Calculated properties

| crystal | symmetry | system | theory | electronic permittivity, as AMSET was given it |
|---|---|---|---|---|
| alpha-GeTe | R3m | temperature: 300, bands: hse06, carriers: electrons, doping: 19 | perturbation theory (r2SCAN) | 36.9 |
| As4 Ca3 Cu2 Mg2 | No. 164 | - | perturbation theory (r2SCAN) | 10.2 |
| InGaTe3Se2 | Cm | temperature: 300, bands: hse06, carriers: electrons, doping: 19 | perturbation theory (r2SCAN) | 11.7 |
| Au3 Bi4 Y3 | No. 220 | temperature: 300, bands: hse06, carriers: holes, doping: 19 | perturbation theory (r2SCAN) | 29.8 |
| PdS2 | P21/c | temperature: 600, bands: hse06, carriers: electrons, doping: 19 | perturbation theory (r2SCAN) | 11.6 |
| Ag1 In1 S2 | No. 33 | temperature: 600, bands: hse06, carriers: holes, doping: 19 | perturbation theory (r2SCAN) | 6.5 |
| Sn3As4 | P-43m | temperature: 900, bands: hse06, carriers: holes, doping: 19 | perturbation theory (r2SCAN) | 14.9 |
| IrSbAs | P21/c | temperature: 600, bands: hse06, carriers: holes, doping: 19 | perturbation theory (r2SCAN) | 18.7 |
| As3 Cs1 Sn3 | No. 62 | temperature: 900, bands: hse06, carriers: electrons, doping: 19 | perturbation theory (r2SCAN) | 10.1 |
| Sb2 Sr1 Zn2 | No. 62 | temperature: 300, bands: hse06, carriers: electrons, doping: 19 | perturbation theory (r2SCAN) | 15.4 |
| CsCu3S2 | P-3m1 | temperature: 900, bands: hse06, carriers: holes, doping: 19 | perturbation theory (r2SCAN) | 4.8 |
| Mg3Bi2 | I-42d | temperature: 600, bands: hse06, carriers: holes, doping: 19 | perturbation theory (r2SCAN) | 10.8 |
| ordered HgAs0.5P1.5 | No. 7 | temperature: 600, bands: hse06, carriers: holes, doping: 19 | perturbation theory (r2SCAN) | 12.3 |
| Al1 Ga1 Ge1 N4 Zn1 | No. 82 | temperature: 600, bands: hse06, carriers: holes, doping: 21 | perturbation theory (r2SCAN) | 5.2 |
| Hf1 I2 | No. 194 | temperature: 600, bands: hse06, carriers: holes, doping: 19 | perturbation theory (r2SCAN) | 11.0 |
| Cu6 Hg1 Se8 Ti2 | No. 115 | temperature: 300, bands: hse06, carriers: electrons, doping: 19 | perturbation theory (r2SCAN) | 8.6 |
| Ir1 Rh1 S3 | No. 29 | temperature: 600, bands: hse06, carriers: electrons, doping: 19 | perturbation theory (r2SCAN) | 18.6 |
| Ag1 Cu1 O2 | No. 88 | temperature: 600, bands: hse06, carriers: holes, doping: 19 | perturbation theory (r2SCAN) | 20.4 |
| Cu2 Si1 Te3 | No. 9 | temperature: 600, bands: hse06, carriers: electrons, doping: 19 | perturbation theory (r2SCAN) | 14.6 |
| rhombohedral Bi2Te3 | No. 166 | temperature: 600, bands: hse06, carriers: holes, doping: 19 | perturbation theory (r2SCAN) | 24.0 |
| YAgMgTe3 | R3m | temperature: 600, bands: hse06, carriers: electrons, doping: 19 | perturbation theory (r2SCAN) | 7.2 |
| YGeTe3 | Cmc21 | temperature: 900, bands: hse06, carriers: holes, doping: 19 | perturbation theory (r2SCAN) | 8.5 |
| In1 O6 Sc3 | No. 146 | temperature: 900, bands: hse06, carriers: electrons, doping: 19 | perturbation theory (r2SCAN) | 4.4 |
| I2 Pb1 | No. 194 | temperature: 600, bands: hse06, carriers: holes, doping: 19 | perturbation theory (r2SCAN) | 5.5 |
| Cu2MgIn2S5 | Cm | - | perturbation theory (r2SCAN) | 7.3 |
| Bi2 Ca1 Hg2 Na2 Sr1 | No. 122 | temperature: 300, bands: hse06, carriers: holes, doping: 19 | perturbation theory (r2SCAN) | 23.7 |
| Na1 Se2 Ta1 | No. 194 | temperature: 300, bands: hse06, carriers: holes, doping: 19 | perturbation theory (r2SCAN) | 11.2 |
| Bi2 Ca1 Mg4 Sn1 | No. 166 | temperature: 900, bands: hse06, carriers: electrons, doping: 19 | perturbation theory (r2SCAN) | 12.2 |
| Mg4HgCd2ZnSb16 | I222 | temperature: 600, bands: hse06, carriers: holes, doping: 19 | perturbation theory (r2SCAN) | 16.4 |
| Au1 S1 | No. 14 | temperature: 600, bands: hse06, carriers: holes, doping: 19 | perturbation theory (r2SCAN) | 11.9 |
| LiNbO3-type ZnSnO3 | - | temperature: 300, bands: hse06, carriers: electrons, doping: 19 | perturbation theory (r2SCAN) | 4.3 |
| Bi1 Cu1 O1 Se1 | No. 129 | - | perturbation theory (r2SCAN) | 12.9 |